Relaxed structures from a DFT study of these cases, among others:
- the reaction HCl(g) → HCl(surface, split or whole) on initially bare GaN(10-10), after adsorbing 1.0 HCl per nm²
- the reaction HCl(g) → HCl(surface, split or whole) on initially bare GaN(10-10), after adsorbing 2.0 HCl per nm²
- the reaction HCl(g) → HCl(surface, split or whole) on initially bare GaN(10-10), after adsorbing 3.0 HCl per nm²
- the removal of one surface atom as GaCl3(g) on initially bare GaN(10-10), after adsorbing 3.0 HCl per nm²
- the removal of one surface atom as NH3(g) on initially bare GaN(10-10), after adsorbing 3.0 HCl per nm²
- the reaction HCl(g) → HCl(surface, split or whole) on initially bare GaN(10-10), after adsorbing 4.1 HCl per nm²
- the removal of one surface atom as GaCl3(g) on initially bare GaN(10-10), after adsorbing 4.1 HCl per nm²
- the removal of one surface atom as NH3(g) on initially bare GaN(10-10), after adsorbing 4.1 HCl per nm²

They can include metastable forms and reference structures, such as a clean host or a free molecule. Learned potentials proposed many of the starting structures, and made any amorphous part.

The surface at one coverage (ClGa48HN48), relaxed in r2SCAN+rVV10 with the first 48 atoms held:
98
Lattice="10.8451 0 0 -4.9375 9.0948 0 0 0 29" pbc="T T F"
N 8.517 0.959 2
N 0.464 2.475 2
N 3.256 3.991 2
N 6.048 5.507 2
N -2.005 7.022 2
N 0.787 8.538 2
Ga 1.319 0.9 2.248
Ga 4.111 2.416 2.248
Ga 6.903 3.932 2.249
Ga -1.15 5.448 2.248
Ga 1.642 6.963 2.248
Ga 4.434 8.479 2.248
Ga 6.825 0.746 2.797
Ga -1.228 2.262 2.797
Ga 1.564 3.777 2.797
Ga 4.356 5.293 2.797
Ga -3.697 6.809 2.797
Ga -0.904 8.325 2.797
N 3.105 0.939 2.881
N 5.897 2.455 2.882
N -2.155 3.97 2.882
N 0.637 5.486 2.881
N 3.429 7.002 2.881
N -4.624 8.518 2.881
N 7.118 0.207 4.729
N -0.935 1.723 4.729
N 1.857 3.238 4.729
N 4.649 4.754 4.729
N -3.404 6.27 4.729
N -0.612 7.786 4.729
Ga -0.011 0.02 4.779
Ga 2.781 1.536 4.779
Ga 5.574 3.052 4.779
Ga -2.48 4.567 4.779
Ga 0.313 6.083 4.779
Ga 3.105 7.599 4.779
N 1.699 0.199 5.649
Ga 8.215 1.515 5.622
N 4.491 1.715 5.649
Ga 0.163 3.03 5.622
N 7.283 3.232 5.65
Ga 2.955 4.546 5.622
N -0.77 4.747 5.649
Ga 5.747 6.062 5.622
N 2.023 6.262 5.649
Ga -2.306 7.577 5.622
N 4.815 7.778 5.649
Ga 0.486 9.093 5.622
Ga 1.397 0.753 7.506
N 8.509 0.96 7.484
Ga 4.186 2.279 7.495
N 0.464 2.47 7.484
Ga 6.983 3.786 7.507
N 3.255 3.992 7.483
Ga -1.078 5.308 7.509
N 6.052 5.504 7.484
Ga 1.719 6.822 7.509
N -2.001 7.029 7.484
Ga 4.513 8.343 7.509
N 0.789 8.536 7.474
Ga 1.538 3.817 8.345
Ga 4.338 5.338 8.345
Ga 6.801 0.754 8.38
N 3.105 0.966 8.398
Ga 9.595 2.289 8.357
N 5.875 2.47 8.398
N 8.671 3.995 8.405
N 0.616 5.515 8.396
Ga -3.708 6.843 8.357
N 3.416 7.035 8.396
Ga -0.898 8.35 8.379
N -4.635 8.546 8.405
N 7.107 0.192 10.247
N 1.872 3.204 10.245
N 4.67 4.723 10.245
N -0.593 7.787 10.246
Ga 2.762 1.482 10.267
N 9.921 1.696 10.258
Ga 5.629 3.039 10.267
Ga 8.381 4.535 10.342
Ga 0.314 6.066 10.334
N -3.388 6.247 10.258
Ga 3.118 7.589 10.334
Ga -4.929 9.084 10.342
Ga 2.872 4.699 10.845
Ga 8.131 1.641 10.896
Ga 0.081 3.176 10.883
Ga 5.668 6.21 10.883
Ga -2.366 7.718 10.897
N 1.707 0.202 11.135
N 4.496 1.707 11.093
N 7.277 3.226 11.135
N -0.771 4.75 11.126
N 2.023 6.261 11.084
N 4.813 7.781 11.126
Ga 0.489 9.087 11.189
H 4.363 1.95 12.075
Cl 0.697 8.698 13.31

The surface at one coverage (Cl2Ga48H2N48), relaxed in r2SCAN+rVV10 with the first 48 atoms held:
100
Lattice="10.8451 0 0 -4.9375 9.0948 0 0 0 29" pbc="T T F"
N 8.517 0.959 2
N 0.464 2.475 2
N 3.256 3.991 2
N 6.048 5.507 2
N -2.005 7.022 2
N 0.787 8.538 2
Ga 1.319 0.9 2.248
Ga 4.111 2.416 2.248
Ga 6.903 3.932 2.249
Ga -1.15 5.448 2.248
Ga 1.642 6.963 2.248
Ga 4.434 8.479 2.248
Ga 6.825 0.746 2.797
Ga -1.228 2.262 2.797
Ga 1.564 3.777 2.797
Ga 4.356 5.293 2.797
Ga -3.697 6.809 2.797
Ga -0.904 8.325 2.797
N 3.105 0.939 2.881
N 5.897 2.455 2.882
N -2.155 3.97 2.882
N 0.637 5.486 2.881
N 3.429 7.002 2.881
N -4.624 8.518 2.881
N 7.118 0.207 4.729
N -0.935 1.723 4.729
N 1.857 3.238 4.729
N 4.649 4.754 4.729
N -3.404 6.27 4.729
N -0.612 7.786 4.729
Ga -0.011 0.02 4.779
Ga 2.781 1.536 4.779
Ga 5.574 3.052 4.779
Ga -2.48 4.567 4.779
Ga 0.313 6.083 4.779
Ga 3.105 7.599 4.779
N 1.699 0.199 5.649
Ga 8.215 1.515 5.622
N 4.491 1.715 5.649
Ga 0.163 3.03 5.622
N 7.283 3.232 5.65
Ga 2.955 4.546 5.622
N -0.77 4.747 5.649
Ga 5.747 6.062 5.622
N 2.023 6.262 5.649
Ga -2.306 7.577 5.622
N 4.815 7.778 5.649
Ga 0.486 9.093 5.622
Ga 1.398 0.76 7.508
N 8.516 0.96 7.473
Ga 4.185 2.273 7.508
N 0.459 2.474 7.485
Ga 6.976 3.797 7.495
N 3.26 3.994 7.485
Ga -1.071 5.308 7.508
N 6.047 5.508 7.473
Ga 1.717 6.821 7.508
N -2.009 7.021 7.485
Ga 4.508 8.345 7.494
N 0.791 8.541 7.485
Ga 6.823 0.779 8.371
N 3.092 0.963 8.406
Ga 9.591 2.281 8.371
N 5.894 2.486 8.398
Ga 1.55 3.805 8.359
N 8.666 3.991 8.398
Ga 4.354 5.326 8.371
N 0.623 5.511 8.406
Ga 7.122 6.829 8.371
N 3.425 7.033 8.398
Ga -0.919 8.352 8.359
N 6.197 8.538 8.398
N 7.14 0.199 10.234
N 9.905 1.7 10.233
N 4.671 4.747 10.233
N 7.436 6.248 10.233
Ga 0.035 0.023 10.272
Ga 2.801 1.5 10.348
Ga 5.546 3.015 10.272
N 1.872 3.21 10.264
Ga -2.434 4.57 10.272
Ga 0.332 6.047 10.348
Ga 3.077 7.563 10.272
N -0.596 7.758 10.264
Ga 5.364 0.136 10.892
Ga 0.08 3.155 10.892
Ga 2.895 4.684 10.892
Ga -2.389 7.703 10.892
N 1.694 0.19 11.126
N 4.502 1.715 11.126
N 7.293 3.214 11.09
N -0.775 4.738 11.126
N 2.034 6.263 11.126
N 4.824 7.761 11.09
Ga 8.212 1.522 11.159
Ga 5.743 6.069 11.159
H 7.136 3.503 12.059
H 4.667 8.05 12.059
Cl 8.524 0.947 13.238
Cl 6.053 5.496 13.238

The surface at one coverage (Cl3Ga48H3N48), relaxed in r2SCAN+rVV10 with the first 48 atoms held:
102
Lattice="10.8451 0 0 -4.9375 9.0948 0 0 0 29" pbc="T T F"
N 8.517 0.959 2
N 0.464 2.475 2
N 3.256 3.991 2
N 6.048 5.507 2
N -2.005 7.022 2
N 0.787 8.538 2
Ga 1.319 0.9 2.248
Ga 4.111 2.416 2.248
Ga 6.903 3.932 2.249
Ga -1.15 5.448 2.248
Ga 1.642 6.963 2.248
Ga 4.434 8.479 2.248
Ga 6.825 0.746 2.797
Ga -1.228 2.262 2.797
Ga 1.564 3.777 2.797
Ga 4.356 5.293 2.797
Ga -3.697 6.809 2.797
Ga -0.904 8.325 2.797
N 3.105 0.939 2.881
N 5.897 2.455 2.882
N -2.155 3.97 2.882
N 0.637 5.486 2.881
N 3.429 7.002 2.881
N -4.624 8.518 2.881
N 7.118 0.207 4.729
N -0.935 1.723 4.729
N 1.857 3.238 4.729
N 4.649 4.754 4.729
N -3.404 6.27 4.729
N -0.612 7.786 4.729
Ga -0.011 0.02 4.779
Ga 2.781 1.536 4.779
Ga 5.574 3.052 4.779
Ga -2.48 4.567 4.779
Ga 0.313 6.083 4.779
Ga 3.105 7.599 4.779
N 1.699 0.199 5.649
Ga 8.215 1.515 5.622
N 4.491 1.715 5.649
Ga 0.163 3.03 5.622
N 7.283 3.232 5.65
Ga 2.955 4.546 5.622
N -0.77 4.747 5.649
Ga 5.747 6.062 5.622
N 2.023 6.262 5.649
Ga -2.306 7.577 5.622
N 4.815 7.778 5.649
Ga 0.486 9.093 5.622
Ga 1.396 0.755 7.504
N 8.51 0.96 7.484
Ga 4.178 2.286 7.493
N 0.469 2.474 7.48
Ga 6.98 3.795 7.508
N 3.262 4.003 7.478
Ga -1.077 5.313 7.505
N 6.039 5.503 7.48
Ga 1.719 6.826 7.492
N -2.006 7.03 7.483
Ga 4.508 8.344 7.494
N 0.788 8.536 7.474
Ga 6.79 0.774 8.364
N 3.1 0.967 8.399
Ga -1.244 2.301 8.35
N 5.865 2.479 8.397
Ga 1.565 3.811 8.364
N -2.167 4 8.398
Ga 4.353 5.307 8.413
N 0.635 5.521 8.396
Ga 7.128 6.816 8.376
N 3.42 7.022 8.403
Ga -0.909 8.354 8.377
N 6.196 8.533 8.401
N 7.114 0.18 10.222
N 1.875 3.226 10.211
N 7.439 6.254 10.23
Ga 3.11 7.585 10.226
N -0.591 7.78 10.249
Ga 0.047 0.005 10.276
Ga 2.753 1.498 10.275
N -0.913 1.69 10.258
Ga 5.604 3.069 10.273
Ga -2.463 4.553 10.343
N 4.647 4.76 10.274
Ga 0.282 6.046 10.271
Ga 8.129 1.651 10.856
Ga 0.109 3.17 10.893
Ga -2.376 7.692 10.905
N 1.706 0.191 11.123
N 4.499 1.699 11.096
N 7.281 3.221 11.082
N -0.759 4.745 11.118
N 2.037 6.241 11.092
N 4.814 7.763 11.099
Ga 5.422 0.012 11.161
Ga 2.946 4.534 11.166
Ga 5.768 6.05 11.197
H 4.338 1.988 12.065
H 1.865 6.533 12.058
H 4.683 8.016 12.08
Cl 2.993 3.844 13.229
Cl 0.91 8.563 13.23
Cl 6.219 5.817 13.296

The surface at one coverage (Cl4Ga48H4N48), relaxed in r2SCAN+rVV10 with the first 48 atoms held:
104
Lattice="10.8451 0 0 -4.9375 9.0948 0 0 0 29" pbc="T T F"
N 8.517 0.959 2
N 0.464 2.475 2
N 3.256 3.991 2
N 6.048 5.507 2
N -2.005 7.022 2
N 0.787 8.538 2
Ga 1.319 0.9 2.248
Ga 4.111 2.416 2.248
Ga 6.903 3.932 2.249
Ga -1.15 5.448 2.248
Ga 1.642 6.963 2.248
Ga 4.434 8.479 2.248
Ga 6.825 0.746 2.797
Ga -1.228 2.262 2.797
Ga 1.564 3.777 2.797
Ga 4.356 5.293 2.797
Ga -3.697 6.809 2.797
Ga -0.904 8.325 2.797
N 3.105 0.939 2.881
N 5.897 2.455 2.882
N -2.155 3.97 2.882
N 0.637 5.486 2.881
N 3.429 7.002 2.881
N -4.624 8.518 2.881
N 7.118 0.207 4.729
N -0.935 1.723 4.729
N 1.857 3.238 4.729
N 4.649 4.754 4.729
N -3.404 6.27 4.729
N -0.612 7.786 4.729
Ga -0.011 0.02 4.779
Ga 2.781 1.536 4.779
Ga 5.574 3.052 4.779
Ga -2.48 4.567 4.779
Ga 0.313 6.083 4.779
Ga 3.105 7.599 4.779
N 1.699 0.199 5.649
Ga 8.215 1.515 5.622
N 4.491 1.715 5.649
Ga 0.163 3.03 5.622
N 7.283 3.232 5.65
Ga 2.955 4.546 5.622
N -0.77 4.747 5.649
Ga 5.747 6.062 5.622
N 2.023 6.262 5.649
Ga -2.306 7.577 5.622
N 4.815 7.778 5.649
Ga 0.486 9.093 5.622
Ga 1.394 0.762 7.503
N 8.504 0.957 7.479
Ga 4.184 2.284 7.495
N 0.463 2.477 7.476
Ga 6.974 3.799 7.495
N 3.265 4 7.479
Ga -1.075 5.309 7.503
N 6.035 5.505 7.479
Ga 1.716 6.831 7.495
N -2.006 7.024 7.476
Ga 4.506 8.346 7.495
N 0.796 8.548 7.479
Ga 6.814 0.767 8.409
N 3.104 0.968 8.395
Ga 9.595 2.278 8.366
N 5.883 2.48 8.413
Ga 1.563 3.805 8.366
N 8.666 3.988 8.396
Ga 4.345 5.314 8.409
N 0.635 5.516 8.395
Ga 7.126 6.825 8.366
N 3.415 7.028 8.412
Ga -0.906 8.352 8.366
N 6.197 8.535 8.395
N 9.913 1.7 10.217
Ga 5.573 3.052 10.242
N 1.874 3.223 10.217
N 7.445 6.248 10.217
Ga 3.105 7.6 10.242
N -0.595 7.771 10.216
Ga 0.04 0.022 10.273
N 7.119 0.205 10.267
Ga 2.752 1.494 10.273
Ga -2.429 4.57 10.274
N 4.65 4.753 10.267
Ga 0.283 6.042 10.273
Ga 0.101 3.144 10.896
Ga -2.368 7.691 10.896
N 1.708 0.184 11.111
N 4.505 1.694 11.098
N 7.294 3.208 11.098
N -0.761 4.731 11.111
N 2.036 6.242 11.098
N 4.825 7.756 11.098
Ga 8.232 1.518 11.169
Ga 2.943 4.534 11.169
Ga 5.763 6.065 11.169
Ga 0.474 9.082 11.168
H 4.324 1.981 12.064
H 7.152 3.516 12.064
H 1.855 6.528 12.064
H 4.684 8.063 12.064
Cl 8.761 1.068 13.227
Cl 3.031 3.845 13.227
Cl 6.292 5.615 13.227
Cl 0.562 8.392 13.227

The surface at one coverage (Cl6Ga48H6N48), relaxed in r2SCAN+rVV10 with the first 48 atoms held:
108
Lattice="10.8451 0 0 -4.9375 9.0948 0 0 0 29" pbc="T T F"
N 8.517 0.959 2
N 0.464 2.475 2
N 3.256 3.991 2
N 6.048 5.507 2
N -2.005 7.022 2
N 0.787 8.538 2
Ga 1.319 0.9 2.248
Ga 4.111 2.416 2.248
Ga 6.903 3.932 2.249
Ga -1.15 5.448 2.248
Ga 1.642 6.963 2.248
Ga 4.434 8.479 2.248
Ga 6.825 0.746 2.797
Ga -1.228 2.262 2.797
Ga 1.564 3.777 2.797
Ga 4.356 5.293 2.797
Ga -3.697 6.809 2.797
Ga -0.904 8.325 2.797
N 3.105 0.939 2.881
N 5.897 2.455 2.882
N -2.155 3.97 2.882
N 0.637 5.486 2.881
N 3.429 7.002 2.881
N -4.624 8.518 2.881
N 7.118 0.207 4.729
N -0.935 1.723 4.729
N 1.857 3.238 4.729
N 4.649 4.754 4.729
N -3.404 6.27 4.729
N -0.612 7.786 4.729
Ga -0.011 0.02 4.779
Ga 2.781 1.536 4.779
Ga 5.574 3.052 4.779
Ga -2.48 4.567 4.779
Ga 0.313 6.083 4.779
Ga 3.105 7.599 4.779
N 1.699 0.199 5.649
Ga 8.215 1.515 5.622
N 4.491 1.715 5.649
Ga 0.163 3.03 5.622
N 7.283 3.232 5.65
Ga 2.955 4.546 5.622
N -0.77 4.747 5.649
Ga 5.747 6.062 5.622
N 2.023 6.262 5.649
Ga -2.306 7.577 5.622
N 4.815 7.778 5.649
Ga 0.486 9.093 5.622
Ga 1.39 0.77 7.492
N 8.514 0.965 7.475
Ga 4.182 2.286 7.492
N 0.461 2.48 7.476
Ga 6.974 3.802 7.492
N 3.253 3.996 7.475
Ga -1.079 5.317 7.492
N 6.045 5.512 7.475
Ga 1.713 6.833 7.492
N -2.008 7.028 7.475
Ga 4.505 8.349 7.492
N 0.784 8.544 7.476
Ga 6.816 0.763 8.393
N 3.093 0.962 8.401
Ga -1.237 2.279 8.393
N 5.885 2.478 8.401
Ga 1.555 3.794 8.393
N -2.168 3.994 8.401
Ga 4.347 5.31 8.393
N 0.624 5.51 8.401
Ga -3.706 6.826 8.393
N 3.416 7.025 8.401
Ga -0.914 8.342 8.392
N -4.637 8.541 8.401
Ga -0.011 0.02 10.232
N 7.121 0.202 10.226
Ga 2.781 1.536 10.232
N -0.932 1.717 10.226
Ga 5.574 3.051 10.232
N 1.86 3.233 10.226
Ga -2.479 4.567 10.232
N 4.652 4.749 10.226
Ga 0.313 6.083 10.232
N -3.401 6.265 10.226
Ga 3.105 7.599 10.232
N -0.609 7.78 10.226
N 1.715 0.17 11.092
N 4.507 1.687 11.091
N 7.299 3.202 11.092
N -0.754 4.718 11.091
N 2.038 6.234 11.092
N 4.831 7.749 11.091
Ga 8.226 1.495 11.169
Ga 0.173 3.011 11.169
Ga 2.965 4.527 11.169
Ga 5.757 6.043 11.169
Ga -2.296 7.559 11.169
Ga 0.496 9.075 11.169
H 1.547 0.48 12.055
H 4.339 1.995 12.055
H 7.131 3.512 12.055
H -0.922 5.028 12.055
H 1.871 6.543 12.055
H 4.662 8.059 12.054
Cl 8.546 0.903 13.216
Cl 0.491 2.423 13.217
Cl 3.283 3.938 13.217
Cl 6.076 5.454 13.217
Cl -1.976 6.968 13.216
Cl 0.813 8.488 13.217

The surface at one coverage (Cl9Ga48H9N48), relaxed in r2SCAN+rVV10 with the first 48 atoms held:
114
Lattice="10.8451 0 0 -4.9375 9.0948 0 0 0 29" pbc="T T F"
N 8.517 0.959 2
N 0.464 2.475 2
N 3.256 3.991 2
N 6.048 5.507 2
N -2.005 7.022 2
N 0.787 8.538 2
Ga 1.319 0.9 2.248
Ga 4.111 2.416 2.248
Ga 6.903 3.932 2.249
Ga -1.15 5.448 2.248
Ga 1.642 6.963 2.248
Ga 4.434 8.479 2.248
Ga 6.825 0.746 2.797
Ga -1.228 2.262 2.797
Ga 1.564 3.777 2.797
Ga 4.356 5.293 2.797
Ga -3.697 6.809 2.797
Ga -0.904 8.325 2.797
N 3.105 0.939 2.881
N 5.897 2.455 2.882
N -2.155 3.97 2.882
N 0.637 5.486 2.881
N 3.429 7.002 2.881
N -4.624 8.518 2.881
N 7.118 0.207 4.729
N -0.935 1.723 4.729
N 1.857 3.238 4.729
N 4.649 4.754 4.729
N -3.404 6.27 4.729
N -0.612 7.786 4.729
Ga -0.011 0.02 4.779
Ga 2.781 1.536 4.779
Ga 5.574 3.052 4.779
Ga -2.48 4.567 4.779
Ga 0.313 6.083 4.779
Ga 3.105 7.599 4.779
N 1.699 0.199 5.649
Ga 8.215 1.515 5.622
N 4.491 1.715 5.649
Ga 0.163 3.03 5.622
N 7.283 3.232 5.65
Ga 2.955 4.546 5.622
N -0.77 4.747 5.649
Ga 5.747 6.062 5.622
N 2.023 6.262 5.649
Ga -2.306 7.577 5.622
N 4.815 7.778 5.649
Ga 0.486 9.093 5.622
Ga 1.387 0.765 7.49
N 8.509 0.965 7.47
Ga 4.184 2.29 7.483
N 0.461 2.482 7.48
Ga 6.977 3.801 7.494
N 3.255 4.003 7.474
Ga -1.079 5.324 7.495
N 6.045 5.507 7.477
Ga 1.715 6.834 7.499
N -2.009 7.027 7.472
Ga 4.498 8.347 7.489
N 0.787 8.54 7.474
Ga 6.817 0.757 8.398
N 3.101 0.959 8.375
Ga 9.599 2.289 8.377
N 5.886 2.477 8.396
Ga 1.548 3.811 8.373
N -2.161 4.005 8.415
Ga 4.351 5.312 8.401
N 0.616 5.516 8.429
Ga 7.139 6.822 8.391
N 3.415 7.024 8.419
Ga -0.911 8.337 8.388
N 6.203 8.529 8.385
N 7.105 0.174 10.227
Ga 2.804 1.528 10.197
N 9.809 1.615 10.162
Ga 5.579 3.052 10.224
N 1.993 3.277 10.17
Ga 8.354 4.569 10.247
N 4.673 4.761 10.243
N -3.398 6.278 10.226
N -0.621 7.781 10.224
Ga 5.887 9.078 10.217
Ga 0.319 6.096 10.265
Ga 3.114 7.591 10.261
H -0.48 2.186 10.826
H 1.208 3.112 10.83
N 1.698 0.21 11.023
N 4.515 1.685 11.068
N 7.303 3.186 11.067
N 2.043 6.231 11.144
N 4.841 7.728 11.132
Ga 8.177 1.468 11.201
Ga 3.005 4.564 11.187
Ga 5.788 6.037 11.203
Ga -2.323 7.612 11.159
Ga 0.484 9.069 11.165
N -0.866 4.92 11.25
H -0.406 4.074 11.659
H 1.505 0.569 11.968
H 4.352 1.952 12.042
H 7.132 3.499 12.03
H -1.139 5.428 12.105
H 1.872 6.559 12.104
H 4.671 8.052 12.092
Cl 0.436 2.551 12.665
Cl 3.333 3.789 13.241
Cl 6.194 5.248 13.174
Cl 0.758 8.538 13.214
Cl 8.523 0.988 13.25
Cl -2.176 7.248 13.27
Cl 3.585 7.019 14.601
Cl 0.437 5.361 14.749
Ga 2.527 5.237 15.135
Cl 3.262 4.023 16.696
